First-principles data

Crystal & Symmetry & System & Method & Remark & log10 D_Si (cm²/s) at 100 °C, ∥ c, net transport, not tracer & log10 D_Si (cm²/s) at 300 °C, ∥ c, net transport, not tracer & log10 D_Si (cm²/s) at 400 °C, ∥ c, net transport, not tracer \\
\hline
hexagonal Pd2Si & P-62m & 0.2 atomic percent excess palladium & PBEsol + transition-state theory with r2SCAN vibrations & the same calculation in r2SCAN missed its lab check on diffusion in compounds; the vibrations may not be converged with the k-points; the crystal distorts easily, so it may depend on the cell; may be far off, as the crystal is nearly unstable; a lower path may exist & -13.2 & -10.0 & -9.1 \\